First-principles data

With r2SCAN, we obtain for the (001) surface of Rh2Pd13 in P-1 (7.6 Å film) a surface energy of 2.11 J/m².
Calculations on the (11-20) surface of ZrNiGe in P63mc (film 8.1 angstroms in thickness) with LDA (remark: doubtful: it includes the strain energy of another functional's geometry) yield a surface energy of 2.51 J/m².